Computed values

Nb₃S₅Se₃Sn (space group P3m1) / DFT-HSE06 (remark: doubtful: it includes the strain energy of another functional's geometry) / formation energy: -0.8 eV/atom
GeIr₂SiSr₂ (space group P4mm) / vdW-DF2 (remark: doubtful: it includes the strain energy of another functional's geometry) / formation energy: -0.6 eV/atom
SbSc₂Sn (space group Cmcm) / DFT (LDA) (remark: doubtful: it includes the strain energy of another functional's geometry) / formation energy: -0.8 eV/atom
HgPb₂SnTe₄ (space group P2/m) / DFT-r2SCAN / formation energy: -0.3 eV/atom
As₃CsMg₂Zn₂ (space group Pmmm) / DFT-PBEsol / formation energy: -0.5 eV/atom
T′-La2CuO4 (space group I4/mmm) / DFT-HSE06 (remark: doubtful: it includes the strain energy of another functional's geometry) / formation energy: -2.7 eV/atom
PbWS2Se2 (space group P-3m1) / SCAN (remark: doubtful: it includes the strain energy of another functional's geometry) / formation energy: 0.0 eV/atom
Sn3InN (space group Pm-3m) / DFT (LDA) (remark: doubtful: it includes the strain energy of another functional's geometry) / formation energy: 0.3 eV/atom
Al₅GePt₄ (space group Cmmm) / PBEsol+SOC (remark: doubtful: it includes the strain energy of another functional's geometry) / formation energy: -0.7 eV/atom
MoNiTi₂ (space group Fm3̄m) / DFT-r2SCAN / formation energy: -0.3 eV/atom
Au4In3Sn3 (space group P3m1) / DFT-HSE06 (remark: doubtful: it includes the strain energy of another functional's geometry) / formation energy: -0.2 eV/atom
BaMn₂NdO₆ (space group P4/mmm) / DFT-PBEsol / formation energy: -2.5 eV/atom
LaPtSn (space group F-43m) / DFT-r2SCAN / formation energy: -1.0 eV/atom
Pb3SnS4 (space group C2/m), C2/m order with 46% unlike pairs / DFT-HSE06 / formation energy: -0.5 eV/atom
Se₄Te₂W₂Zr (space group P3m1) / DFT-r2SCAN (remark: doubtful: it includes the strain energy of another functional's geometry) / formation energy: -0.6 eV/atom
In₂MgN₄Sn (space group Pmm2) / WC / formation energy: -0.2 eV/atom
Cr₁₀MnW (space group P1̄) / DFT-PBEsol / formation energy: 0.0 eV/atom
HfTa2Se4 (space group C2/m) / DFT-PBEsol / formation energy: -0.9 eV/atom
Hf₃Ni₄Ti₃Zn₂ (space group I4mm), I4mm order with 44% unlike pairs / DFT-r2SCAN / formation energy: -0.3 eV/atom
Li3Hg2In3Se8 (space group P-4) / PET-OMat-S (machine-learned potential) / formation energy: -0.7 eV/atom
Au₅Ta₃ (space group P4/mmm) / DFT-PBEsol / formation energy: 0.0 eV/atom
zirconium(IV) sulfide (space group R3̄m) / MACE-MPA-0 (machine-learned potential) (remark: doubtful: it includes the strain energy of another functional's geometry) / formation energy: -1.5 eV/atom [measured: ZrS2 (P-3m1): formation enthalpy -135.3 kcal/mol (298 K)]
Al₅Co₃GeNi₃ (space group Cmm2) / DFT-PBEsol / formation energy: -0.6 eV/atom
NbTaW₆ (space group P4/mmm) / DFT-r2SCAN / formation energy: -0.1 eV/atom